Computed values

* amorphous SiO2 with 4.1 OH per nm², band of the O-H stretch of hydrogen-bonded OH bonded to Si (the highest in wavenumber of 3 such; one mode per cell) at the reacting site before the step O-H* + O-Hf(C5H5)(NMe2)2* → (O)2Hf(C5H5)(NMe2)* + HNMe2 (earlier: HfCp(NMe2)3 binds at O-H and loses NMe2 as HNMe2), 1.5 nm² cell: r2SCAN+rVV10 (remark: such values missed their lab check in r2SCAN+rVV10; one small patch, and a learned potential made the glass) band position (harmonic approximation) 3534 1/cm, harmonic freq. (deuterated, H → D) 2574 1/cm
* H/Si(100)-(2×1) at one H per dimer atom, reaction Si-H* + HfCp2Me2 → Si-Hf(C5H5)2Me* + CH4 (HfCp2Me2 = bis(cyclopentadienyl)dimethylhafnium), 1.18 nm² periodic slab, gas held at 10 Pa: transition-state theory on HSE06-D3(BJ)//r2SCAN+rVV10 (remark: r2SCAN+rVV10 missed its lab check on sticking probabilities) Arrhenius activation energy of the surface reaction starting from the adsorbed state at 250 °C 0.89 eV, log10 of the first-order rate constant for reaction of the adsorbed species, in s⁻¹, at 250 °C 2.7, log10 of the reverse rate constant in s⁻¹ at 250 °C -6.9, log10 of the reactive sticking probability at 250 °C -9.1
* amorphous HfO2 with 6.7 OH per nm², reaction OH* + toluidine → C7H8N* + H2O (toluidine = p-toluidine), 1.19 nm² cell, gas at 10 Pa: transition-state theory on ωB97M-V//r2SCAN+rVV10 (remark: not checked against measurements; one patch of a glass that a learned potential made; with estimated vibrations) Arrhenius activation energy for desorption of the gaseous product at 250 °C 0.86 eV, lg(k$_{des}$/s⁻¹) for gaseous product desorption, T = 250 °C 8.3
* the gas-phase dissociation GeFCl⁺ → GeF + Cl⁺: ωB97M-V//ωB97X-D3(BJ) (remark: not checked against measurements) energy of dissociation at 0 K 6.49 eV
* cubic indium sesquioxide, point defect Ni$_\text{In}$, charge 0, spin 1/2, on the In site with 6 O at a mean 2.18 Å, about Ci symmetry, nucleus: Ni with 6 O at 1.96 to 2.18 Å, part of the defect and with the most spin: HSE06 (remark: transition-metal guests' couplings missed their lab check; much of the isotropic part may be the PAW potential's error; the orbital term is left out, and may be large) Fermi contact term for ⁶¹Ni 38.6 MHz
* AlH(CH$_{3}$)$_{2}$ + NH$_{2}$ → Al(CH$_{3}$)$_{2}$ + NH$_{3}$ (abstraction, gas phase): PBE0-D3(BJ)//ωB97X-D3(BJ) ΔH$_{r}$(T = 298 K) -98.6 kJ/mol
* pristine am-InGaZnO$_{4}$ surface, surface In atom (bonded to 4 O, and to N of the adsorbate; 1.1 Å below the adsorbate-free surface's top heavy atom) beside intact adsorbed Sn(NMe2)4, adsorption density 0.86 nm⁻²: HSE06 ΔSCF on r2SCAN+rVV10 geometries (remark: its lab check passed, but had no case like this; one small patch, and a learned potential made the glass; its calibration, in a metal, may not carry over) E$_{B}$(In 3d5/2) (adsorbate-free surface E$_{vac}$ = 0, calibrated to one experimental line) 450.27 eV
* vacancy of As beside a vacancy of As in free-standing monolayer arsenene (buckled honeycomb): HSE06 (remark: depends on the cell's size; not checked against measurements) ΔH$_{f}$ (neutral, Δμ_As = 0, bulk As reference) 2.56 eV, formation energy when neutral (with As from the monolayer itself) 2.51 eV